Computed values

compound, space group, system, theory, result
tetragonal SrPt2Cd4, P42/mnm, "Ni substitutional on Pt (Ni_Pt), 1 of 8 replaced", HISS, "near-Fermi-level density of states (DOS, window half-width ≈ 0.4 eV) 0.303 states/eV per atom"
Mn3Sn2Se2, R-3m, -, AM05, "near-Fermi-level density of states (DOS, window half-width ≈ 0.4 eV) 0.568 states/eV per atom; degree of spin polarisation around EF -17.96 %; largest atomic spin magnetic moment 1.815 Bohr magnetons"
tetragonal Ti2ZnSn, P4/mmm, "neutral Sn vacancy defect (Vac_Sn), 32-atom simulation cell", HSE, "near-Fermi-level density of states (DOS, window half-width ≈ 0.4 eV) 0.600 states/eV per atom"
monoclinic Mo3VS7Te, Pm, "Sb substitutional on S (Sb_S) (site 7 of 7), 1 of 14 replaced", r²SCAN+D3(BJ), "near-Fermi-level density of states (DOS, window half-width ≈ 0.4 eV) 0.332 states/eV per atom"
tetragonal Y3Au2Ga, P4/mmm, "neutral Ga on the Au site (Ga_Au), 24-atom simulation cell", r²SCAN, "near-Fermi-level density of states (DOS, window half-width ≈ 0.4 eV) 0.563 states/eV per atom"
trigonal SrMgCu2Si2, P-3m1, "neutral Cu on the Mg site (Cu_Mg), 24-atom simulation cell", GGA-PBEsol, "near-Fermi-level density of states (DOS, window half-width ≈ 0.4 eV) 0.402 states/eV per atom"
Mg9Si5, P63/m, "Mn substituting for Si (site 3 of 3), 1 in 10", r²SCAN+rVV10, "near-Fermi-level density of states (DOS, window half-width ≈ 0.4 eV) 0.251 states/eV per atom; degree of spin polarisation around EF -28.69 %; net spin magnetic moment per cell 4.487 Bohr magnetons; largest atomic spin magnetic moment 4.321 Bohr magnetons"
La2Ir4ZnGe3, P-4m2, "neutral La vacancy, 30-atom cell", GGA-PBEsol, "near-Fermi-level density of states (DOS, window half-width ≈ 0.4 eV) 0.498 states/eV per atom"
orthorhombic Zr3IrN, Cmcm, -, SG4, "near-Fermi-level density of states (DOS, window half-width ≈ 0.4 eV) 0.610 states/eV per atom"
monoclinic Mg6Pd5Sn, C2/m, "neutral Pd vacancy defect (Vac_Pd) (site 3 of 3), 24-atom simulation cell", HSE, "near-Fermi-level density of states (DOS, window half-width ≈ 0.4 eV) 0.293 states/eV per atom"
tetragonal ordered Hf0.5Zr0.5NbSi, I4mm, -, HISS, "near-Fermi-level density of states (DOS, window half-width ≈ 0.4 eV) 0.379 states/eV per atom"
trigonal Hf2As, P31m, "Sb substitutional on As (Sb_As) (site 1 of 2), 1 of 9 replaced", r²SCAN, "near-Fermi-level density of states (DOS, window half-width ≈ 0.4 eV) 0.662 states/eV per atom"